DFT results

r2SCAN+rVV10 predicts that the Fe_n cluster (n = 2) on silylated α-cristobalite SiO2(101) (OSiMe3 coverage 2.4 nm⁻², OH coverage 2.4 nm⁻²) (remark: this method missed its lab check; reactions weren't searched for, so a lower one may exist) has an energy difference E(surface bonds broken) − E(lowest intact form) of -1.76 eV.
GGA-PBEsol predicts that a 4-atom Pt cluster on θ-TaN(0001), with a full layer of NH in the places of the next N (remark: an idealized termination; the same calculation in r2SCAN+rVV10 missed its lab check; reactions weren't searched for, so a lower one may exist) has an energy difference E(surface bonds broken) − E(lowest intact form) of -2.47 eV.